First-principles data

[r²SCAN+rVV10] silicon-rich hydrogenated amorphous silicon nitride (SiN:H) with 13% H (modelled as Si52N56H16), reaction Si-H + HCl → Si-Cl + H2 of one molecule with one Si-H bond, at one 1.49 Å bond picked as typical, with the attacked Si bonded to 1 H, 1 N and 2 Si, and the leaving H to 1 Si (remark: the glass is a bond-switching model): zero-point vibrational energy correction for the pre-reactive complex with respect to the separated molecule and glass = 0.06 eV, zero-point correction to ETS, with the free gas and the empty glass as reference = 0.02 eV, ΔZPE of reaction (free gas + empty glass → reacted glass + gas-phase by-product) = -0.09 eV